Task: estimate the DFT (r2SCAN) result for CuGeY (space group P63/mmc, No. 194).
Answer: ρ_calc 6.51 g/cm3, energy relative to the most stable decomposition products -60 meV/atom, E_coh 4.73 eV atom⁻¹ and total DOS at the Fermi energy 0.31 per eV per atom